Calculated properties

Formula & System & Functional & Remark & Adsorption energy, negative when adsorption is favourable [eV] \\
\hline
NH$_{2}$ on an otherwise clean Ni(100) surface & coverage 1.04 per nm², intact & vdW-DF2 & the same calculation in r2SCAN+rVV10 missed its lab check & -2.86 \\
O$_{3}$ on clean tetragonal SrTiO$_{3}$(001) with an outermost SrO layer & coverage 0.83 per nm², intact & rev-vdW-DF2//r2SCAN+rVV10 & the real surface's reconstruction is left out; at best metastable, as a reacted form is lower in r2SCAN+rVV10 & -1.30 \\